DFT results

| Crystal | Symmetry | Method | Remark | Energy of mixing from Ba2SiO4 and Pb2SiO4 in the Pnma structure [meV/atom] |
|---|---|---|---|---|
| BaPb7Si4O16 | Pm | r2SCAN | doubtful: the cell and its end members may not have kept one structure | -5.060 |